First-principles data

| formula | symmetry | case | theory | result | expt. |
|---|---|---|---|---|---|
| SrScCuTe3 | Cmcm | - | PET-OMAD-S (machine-learned potential) | lowest optical phonon at the zone centre (negative if imaginary) 40.16 cm⁻¹ | - |
| wurtzite ZnO | P63mc | - | DFT-HSE06 | lowest optical phonon at the zone centre (negative if imaginary) 99.18 cm⁻¹ | - |
| tetragonal PbTiO3 | P4mm | +2% strain applied along the [100] axis | DFT-r2SCAN | lowest optical phonon at the zone centre (negative if imaginary) 95.02 cm⁻¹ | - |
| tetragonal Au3AsTe4 | I-42m | under biaxial strain of +2.25% in the (001) plane, other dimensions fixed | DFT-r2SCAN | lowest optical phonon at the zone centre (negative if imaginary) 25.72 cm⁻¹ | - |
| rhombohedral Sc2SbTe | R-3m | lattice parameters set to Sc2SbSe values | DFT-PBEsol | lowest optical phonon at the zone centre (negative if imaginary) 144.9 cm⁻¹; resistivity from phonons at 300 K (in the basal plane) 18.28 μΩ cm; resistivity from phonons at 300 K (along c) 19.07 μΩ cm; electron-phonon coupling constant λ 0.292; electrons' mean free path at 300 K 8.154 nm | - |
| tetragonal Hf2ZrRh | P4/mmm | - | PET-MAD-S 1.6 (machine-learned potential) | lowest optical phonon at the zone centre (negative if imaginary) 84.15 cm⁻¹ | - |
| Y2VBiO8 | I-4m2 | - | DFT-PBEsol | lowest optical phonon at the zone centre (negative if imaginary) 32.05 cm⁻¹; mean electronic relative permittivity 4.676; long-wavelength refractive index (mean over directions) 2.162 | - |
| trigonal Rh2AlSi2 | P-3m1 | lattice parameters set to Ni2AlSi2 values | HISS | lowest optical phonon at the zone centre (negative if imaginary) 210.9 cm⁻¹ | - |
| tetragonal IrNiPb4 | P4/mmm | - | DFT-PBEsol | lowest optical phonon at the zone centre (negative if imaginary) 35.28 cm⁻¹ | - |
| monoclinic HfSnPt2Se8 | P2/m | +1.2% strain applied along the [100] axis | rVV10 | lowest optical phonon at the zone centre (negative if imaginary) -58.24 cm⁻¹ | - |
| orthorhombic Ti6Nb2VZn3 | Cmmm | (001) in-plane biaxial strain of +2.4% | DFT-PBEsol | lowest optical phonon at the zone centre (negative if imaginary) 57.89 cm⁻¹ | - |
| hexagonal Au5Si | P-62m | - | PET-OMat-S (machine-learned potential) | lowest optical phonon at the zone centre (negative if imaginary) -70.99 cm⁻¹ | - |
| AgCuIn2Se4 | I-4 | at 4 GPa | DFT-HSE06 | lowest optical phonon at the zone centre (negative if imaginary) 32.19 cm⁻¹ | - |
| rhombohedral Ag2InSnSb2 | R3m | -2.25% strain along [0001], no Poisson relaxation | DFT-PBEsol | lowest optical phonon at the zone centre (negative if imaginary) 35.24 cm⁻¹ | - |
| trigonal SnMo4S3Se7 | P3m1 | - | r²SCAN+rVV10 | lowest optical phonon at the zone centre (negative if imaginary) 16.14 cm⁻¹ | - |
| trigonal MoSi3C4 | P3m1 | - | MACE-MPA-0 (machine-learned potential) | lowest optical phonon at the zone centre (negative if imaginary) 113.3 cm⁻¹ | - |
| cubic Pd7Ni | Fm-3m | - | HISS | lowest optical phonon at the zone centre (negative if imaginary) 79.26 cm⁻¹ | - |
| trigonal GaGeIO6 | P312 | lattice parameters set to GaPbIO6 values | DFT-PBEsol | lowest optical phonon at the zone centre (negative if imaginary) -155.3 cm⁻¹; mean electronic relative permittivity 5.169; long-wavelength refractive index (mean over directions) 2.273 | - |
| cubic HfPtCuZn | F-43m | - | DFT-r2SCAN | lowest optical phonon at the zone centre (negative if imaginary) 97.87 cm⁻¹ | - |
| rhombohedral Ga7P2As2Sb3 | R3m | lattice parameters set to In7P2As2Sb3 values | DFT-PBEsol | lowest optical phonon at the zone centre (negative if imaginary) 28.55 cm⁻¹ | - |
| monoclinic Sr2SnPbSi | Pm | - | DFT-PBEsol | lowest optical phonon at the zone centre (negative if imaginary) 49.94 cm⁻¹ | - |
| rhombohedral Ni2PtAg3Bi6 | R-3 | (0001) in-plane biaxial strain of -0.5% | PET-OMAD-S (machine-learned potential) | lowest optical phonon at the zone centre (negative if imaginary) 47.64 cm⁻¹ | - |
| GaSb-I | - | (111) in-plane biaxial strain of +1.6% | DFT-r2SCAN | lowest optical phonon at the zone centre (negative if imaginary) 214.1 cm⁻¹; mean lattice thermal conductivity at 300 K 31.67 W/(m K); lattice thermal conductivity across the c axis at 300 K 30.70 W/(m K); lattice thermal conductivity along the c axis at 300 K 33.61 W/(m K); mean lattice thermal conductivity at 300 K with a single isotope of each element 32.42 W/(m K) | unstrained GaSb (cubic, F-43m): thermal conductivity 0.35 W/(cm K), or 35 W/(m K) (298 K); unstrained GaSb (zincblende, F-43m): thermal conductivity 0.33 W/(cm K), thermal conductivity 0.32 W/(cm K) (single crystal, 300 K) |
| cubic SrCaPtZn | F-43m | - | DFT-r2SCAN | lowest optical phonon at the zone centre (negative if imaginary) 59.48 cm⁻¹; electron-phonon coupling constant λ 0.580; electrons' mean free path at 300 K 5.457 nm | - |
| rhombohedral ThNF | R-3m | under biaxial strain of +2.25% in the (0001) plane, other dimensions fixed | DFT-HSE06 | lowest optical phonon at the zone centre (negative if imaginary) 94.38 cm⁻¹ | - |
| ottemannite (Sn2S3) | - | - | PET-MAD-S 1.6 (machine-learned potential) | lowest optical phonon at the zone centre (negative if imaginary) 29.21 cm⁻¹ | - |
| rhombohedral BaS2O6 | R3 | lattice parameters set to CaS2O6 values | HSE06+D3(BJ) | lowest optical phonon at the zone centre (negative if imaginary) 47.59 cm⁻¹ | - |
| Ag2CdVTe4 | I-42m | -1.5% uniaxial strain along [001], other dimensions held | SevenNet-0 (machine-learned potential) | lowest optical phonon at the zone centre (negative if imaginary) 23.96 cm⁻¹ | - |
| tetragonal Zr4PtGa | I422 | - | DFT-PBEsol | lowest optical phonon at the zone centre (negative if imaginary) 72.00 cm⁻¹; resistivity from phonons at 300 K (in the basal plane) 181.6 μΩ cm; resistivity from phonons at 300 K (along c) 48.60 μΩ cm; electron-phonon coupling constant λ 0.610; electrons' mean free path at 300 K 2.068 nm | - |
| tetragonal NbAuAl2 | P4/mmm | (100) in-plane biaxial strain of -1% | DFT-HSE06 | lowest optical phonon at the zone centre (negative if imaginary) 86.01 cm⁻¹ | - |
| Mg3BN3 | P4/mmm | - | DFT-r2SCAN | lowest optical phonon at the zone centre (negative if imaginary) 152.2 cm⁻¹; mean lattice thermal conductivity at 300 K 17.05 W/(m K); lattice thermal conductivity across the c axis at 300 K 18.75 W/(m K); mean lattice thermal conductivity at 300 K with a single isotope of each element 17.58 W/(m K) | - |
| tetragonal BaAuPb3 | I4mm | - | DFT-r2SCAN | lowest optical phonon at the zone centre (negative if imaginary) 28.52 cm⁻¹ | - |